First-principles data

Q: What does r²SCAN+rVV10//rev-vdW-DF2 give for the reaction RuO4* → RuO3* + O* on Ru(0001) precovered with 7.9 H per nm² (1.02 nm² cell) (remark: the same calculation in rev-vdW-DF2 missed its lab check on clean surfaces' barriers; no saddle, as the path falls straight to the products; the top lies below the separated reactants or products)?
A: The maximum energy along the proposed reaction path, relative to the gas-phase reactant is -5.08 eV.

Task: estimate the rev-vdW-DF2 result for the reaction MoOCl4* → MoCl4* + O* on Mo(321) precovered with 10.8 O per nm² (1.11 nm² cell) (remark: this method missed its lab check on clean surfaces' barriers; the layer rearranges into a higher form than its reference, and a lower one may exist; the barrier may be far too high, as the top wasn't joined to the reactant; no saddle, as the path falls straight to the products).
Answer: maximum energy along the proposed reaction path, relative to the gas-phase reactant -2.79 eV